Computed values

According to DFT-HSE06, a pair made of a Hf-on-Si substitution and a N vacancy in β-trisilicon tetranitride (ground-state structure at each charge state q) (remark: the supercell may bias an open shell's anisotropy; not checked against measurements) has a transition level above the valence band top at a hydrostatic volume change of -1.5% (0/-1) of 2.988 eV, a transition level above the valence band top at a hydrostatic volume change of +1.5% (0/-1) of 2.883 eV, a transition level above the valence band top at -2% biaxial strain in the (001) plane (0/-1) of 3.066 eV, a transition level above the valence band top at +2% biaxial strain in the (001) plane (0/-1) of 2.792 eV, a transition level above the valence band top at -1% strain under uniaxial stress along [100] in the most favourable orientation (0/-1) of 2.937 eV and a transition level above the valence band top at +1% strain under uniaxial stress along [100] in the most favourable orientation (0/-1) of 2.854 eV.

At the RPBE on r2SCAN geometries level, an Zr atom dissolved interstitially in amorphous NbN (inserted into the largest voids, then relaxed, average over sites) (remark: the same calculation in r2SCAN missed its lab check; a learned potential made the glass; an estimate, as the glass settled further at some sites; other atoms move most in some hops; single hops understate the barrier to diffusion) shows a solution energy at the easiest hop's saddle (against bulk Zr) of 1.16 eV.